Q: What does PBEsol give for tetragonal CaZn3Te4 (space group P-4m2, #115)?
A: The harmonic mean of the directional hole effective masses is 0.655 m0.

When MgGa2O4 (spinel, Fd-3m) is measured, the refractive index is 2 (single crystal, at 300 nm, ellipsometry).
Task: estimate the PBEsol result for MgGa2O4 (space group Cmcm).
Answer: direction-averaged optical dielectric constant 4.204 and n_avg (long-wavelength limit, mean over directions) 2.050

Task: estimate the PBEsol result for orthorhombic MoPt2 (space group Immm, #71) (uniaxially strained by -1% along [010]) (remark: without LO-TO splitting).
Answer: highest phonon wavenumber at q = 0 (without LO–TO splitting) 189 cm^-1

Task: estimate the HSE06 result for cubic Na3SbS4 (space group P-43m, #215).
Answer: stiffness matrix element C44 8.80 GPa, Hill-averaged Poisson ratio 0.357, aggregate compressional wave velocity V_P 3.858 km/s, transverse sound velocity v_t of the polycrystalline aggregate 1.818 km/s and Θ_D (elastic) 198.6 K

Q: What does HSE06 give for CaAuLi (space group Imm2)?
A: The cell volume per atom is 22 Å3/atom.

Q: What does PBEsol give for hexagonal Mg3Sc3Au2 (space group P-62m, #189)?
A: The enthalpy of formation is -0.5 eV atom⁻¹.

Task: estimate the OFR2 result for monoclinic Mg2SnGe2O8 (space group C2/m, #12).
Answer: calculated bandgap energy 2.8 eV

Q: What does OFR2 give for rhombohedral MgFeF6 (space group R-3, #148) ((0001) in-plane biaxial strain of +2.4%)?
A: The magnetization M is 0.5 μB/atom.

Task: estimate the PBEsol+DMFT result for tetragonal TiIr2In (space group P4/mmm, #123) (at the lattice parameters of ScIr2In).
Answer: calculated bandgap energy 0.0 eV

Task: estimate the r²SCAN result for monoclinic Na2Te5 (space group C2/m, #12).
Answer: cell volume per atom 34 Å3/atom

Q: What does MACE-MPA-0 (machine-learned potential) give for Mg4RhCu (space group I422) (remark: without LO-TO splitting)?
A: The highest phonon wavenumber at q = 0 (without LO–TO splitting) is 263 cm^-1.

Task: estimate the r2SCANh result for orthorhombic Ga2S2Se (space group Imm2, #44).
Answer: calculated smallest direct gap 1.861 eV

Q: What does r²SCAN give for cubic Ru2AlSi (space group Fm-3m, #225) (uniaxially strained by +0.5% along [110])?
A: The crystallographic density D_x is 8.432 g/cm^3, the nearest-neighbor distance averaged over all atoms is 2.537 angstrom, the shortest Ru nearest-neighbour distance is 2.536 angstrom, the longest Ru–neighbour distance in the first coordination sphere is 2.550 angstrom and the mean lateral strain ε_lat is -0.137 %.

Q: What does HSE06 give for hexagonal LaN (space group P63/mmc, #194)?
A: The calculated smallest direct gap is 1.206 eV.

Task: estimate the PBEsol result for CsCaSb (space group P4/nmm) (remark: without LO-TO splitting).
Answer: highest phonon wavenumber at q = 0 (without LO–TO splitting) 193 cm^-1

Q: What does PBEsol+SOC give for cubic HfFe5 (space group F-43m, #216) (at 5 GPa)?
A: The DOS near E_F (about ±0.2 eV) is 0.798 states/eV per atom, the highest spin moment of any atom is 2.825 μB and the largest magnitude of the atomic orbital moment μ_L is 0.065 μB.

In experiments on SnSb4Te7 (P-3m1), the formation enthalpy is -202.4 kJ/mol, or -0.1748 eV/atom (298 K, EMF measurements).
Task: estimate the r²SCAN result for trigonal SnSb4Te7 (space group P-3m1, #164) (remark: doubtful: it includes the strain energy of another functional's geometry).
Answer: enthalpy of formation -0.2 eV atom⁻¹

Q: What does rVV10 give for ZrSe5 (space group Cmcm) (-2.4% uniaxial strain along [001]) (remark: without LO-TO splitting)?
A: The highest phonon wavenumber at q = 0 (without LO–TO splitting) is 282 cm^-1.

Task: estimate the Tersoff (force field) result for Si5Ge3 (space group P1).
Answer: cell volume per atom 19 Å3/atom

Task: estimate the SG4 result for tetragonal CsAlTe2 (space group I4/mcm, #140).
Answer: stiffness matrix element C13 6.35 GPa, stiffness matrix element C33 59.00 GPa, stiffness matrix element C44 10.53 GPa, Hill-averaged Poisson ratio 0.255, aggregate compressional wave velocity V_P 2.543 km/s and transverse sound velocity v_t of the polycrystalline aggregate 1.458 km/s

Task: estimate the r²SCAN result for orthorhombic Co2SnPb3 (space group Fmm2, #42).
Answer: enthalpy of formation 0.3 eV atom⁻¹

Q: What does HSE06+D3 give for rhombohedral SiCl3 (space group R-3, #148) (at 4 GPa)?
A: The calculated smallest direct gap is 6.361 eV.

Task: estimate the PBEsol result for monoclinic Li2Al2Se3Te (space group C2, #5).
Answer: cell volume per atom 24 Å3/atom

Q: What does PBEsol give for cubic HfMnCoRh (space group F-43m, #216)?
A: The DOS near E_F (about ±0.2 eV) is 0.531 states/eV per atom, the mean Fermi speed is 3.124 10⁵ m/s, the spin polarization around the Fermi energy is 9.53 %, the polycrystalline shear modulus in the Voigt-Reuss-Hill approximation is 57.94 GPa, the VRH Young's modulus is 157.3 GPa and the stiffness matrix element C11 is 224.1 GPa.